Simulation summary

Within HISS+SOC, Ga4In8P3Sb9 (Fmm2) (remark: doubtful: it includes the strain energy of another functional's geometry) is found to have an energy relative to the composition-weighted average of In2GaP3 and In2GaSb3 in their P-4m2 forms of 28.05 meV/atom.